First-principles data

| Compound | System | Functional | Remark | Ionisation energy [eV] |
|---|---|---|---|---|
| SnBiInSe$_4$ | two-dimensional structure | PBE | doubtful | 5.7 |
| Ga3Se2S | sheet | r²SCAN+D3(BJ) | doubtful | 6.1 |